M-phase (P21/c) Hf₀.₅Zr₀.₅O₂ (001) film with 6 layers of metal ions and vacuum on both sides, clean slab, biaxial strain ε = -1.5%, Hf planes alternating with Zr planes; r²SCAN+rVV10 (remark: not checked against measurements); average bond length of 2-fold coordinated O at the surface with the higher vacuum level: 2.02 angstrom; avg. O Bader charge (bound to 2 cations, higher-E_vac face): -1.27 e; average bond length of 3-fold coordinated O at the surface with the higher vacuum level: 2.06 angstrom; avg. O Bader charge (bound to 3 cations, higher-E_vac face): -1.28 e; average bond length of 4-fold coordinated O at the surface with the higher vacuum level: 2.23 angstrom; avg. O Bader charge (bound to 4 cations, higher-E_vac face): -1.36 e
polar o-phase (Pca21) ZrO₂ (001) film with 6 layers of metal ions and vacuum on both sides, [001] polar axis, 1×2 in-plane supercell, 1 extra O²⁻ on the positive surface and 1 missing from the negative surface per 53 Å²; r²SCAN+rVV10 (remark: not checked against measurements); mean cation–O bond length for 2-coordinate O on the negatively polarized surface: 2.01 angstrom; average net Bader charge of O with 2 cation neighbors at the P− surface: -1.25 e; mean cation–O bond length for 3-coordinate O on the negatively polarized surface: 2.17 angstrom; average net Bader charge of O with 3 cation neighbors at the P− surface: -1.34 e; mean cation–O bond length for 4-coordinate O on the negatively polarized surface: 2.23 angstrom; average net Bader charge of O with 4 cation neighbors at the P− surface: -1.39 e
free-standing HfO₂ slab (parent phase: tetragonal P42/nmc, orientation: (110), cation layers: 3), indexed with a = 3.6 Å, b = 3.6 Å, c = 5.2 Å, no adsorbates; r²SCAN+rVV10 (remark: not checked against measurements; the film left that phase as it relaxed, and what it became depends on the search); mean bond length of surface oxygen with 2 cation neighbours: 2.01 angstrom; average Bader charge of surface O_2c: -1.27 e; mean bond length of surface oxygen with 3 cation neighbours: 2.08 angstrom; average Bader charge of surface O_3c: -1.31 e